Calculated properties

compound & space group & system & functional & remark & result \\
\hline
C$_{2}$H$_{6}$O$_{7}$P$_{2}$²⁻ anion in an aqueous medium & - & singlet, protonated at alcohol O and phosphoryl O ×2; ligand, in any protonation state: 1-hydroxyethane-1,1-diphosphonate & ωB97M-V/SMD//B3LYP-D4 with no outer waters & - & highest occupied orbital eigenvalue ε$_{H}$ -9.209 eV; ε$_{LUMO}$ (orbital may be diffuse) 0.970 eV; Gibbs energy of solvation in a continuum solvent -886.7 kJ/mol; dipole moment about the center of mass 12.96 D \\
O-precovered Mo(110) (θ = 0.5 ML, threefold hollows, 2×1 structure) & - & reaction Mo(CO)6 → Mo(CO)5* + CO*, in-plane cell area 1.12 nm², pressure of the gas 10 Pa & transition-state theory on rev-vdW-DF2//r2SCAN+rVV10 & this method missed its lab check on sticking probabilities; no saddle was found & log10 of the site-normalized forward reaction rate in s⁻¹ at 250 °C, treating the reaction as irreversible 4.1 \\
I atom adsorbed on the W(110) surface & - & - & detailed balance with unit sticking on r2SCAN+rVV10//rev-vdW-DF2 & the same calculation in rev-vdW-DF2 missed its lab check on binding energies & log10 k$_{des}$(200 °C) in s⁻¹ -26.4; log10 k$_{des}$(300 °C) in s⁻¹ -19.3; log10 k$_{des}$(400 °C) in s⁻¹ -14.4 \\
gadolinium-doped wurtzite AlN (16.7% of cation sites) & - & (0001) film, equibiaxial strain +3%, one SQS realization (Al$_{40}$Gd$_{8}$N$_{48}$), lowest unconstrained path found for polarization switching in 48 f.u. & HSE06 on r2SCAN+rVV10 geometries & not checked against measurements & polarisation switching barrier 50.1 meV per formula unit \\
the reaction Ti(C2H5)(CH3)Cl2* + H* → Ti(CH3)Cl2* + C2H6* on Al-terminated Al3Ti(110) & - & - & RPBE//rev-vdW-DF2 & - & E$_{TS}$ − E$_{IS}$, with the reactants adsorbed separately as the initial state 0.59 eV \\
polar dissociation of an isolated CrO$_{2}$(NH$_{2}$)$_{2}$ molecule to CrO$_{2}$(NH$_{2}$)⁻ and NH$_{2}$⁺ by electron impact & - & - & ωB97M-V//ωB97X-D3(BJ) & not checked against measurements; unsure, as CCSD(T) disagrees; the double hybrid and the other functionals disagree; a structure keeps a stray imaginary mode & E$_{th}$ (thermochemical, 0 K) 11.24 eV \\
orthorhombic Al$_{2}$Ti & Cmmm & Al lattice sites left vacant at random, concentration 9% on the aluminum sublattice, 6.2 per 100 sites overall & GGA-PBEsol & - & typical nearest-neighbor distance d(Ti–Ti) 2.92 angstrom; typical nearest-neighbor distance from Ti to Al 2.71 angstrom; typical nearest-neighbor distance d(Al–Al) 2.72 angstrom \\
3C-SiC & F-43m & Be on Si's site, charge -1, 1 unpaired electron & HSE & its small supercell probably lowers the symmetry; from a small supercell, whose images affect the defect strongly & radial distance R of the 3 nearest C atoms from Be 1.82 angstrom; spring constant along the Be–C axis for each of the 3 nearest C atoms 5.0 eV/Å²; d(Be–C) for the 4th nearest C atom 2.28 angstrom; bond-stretching force constant k between Be and its 4th closest C atom -1.3 eV/Å² \\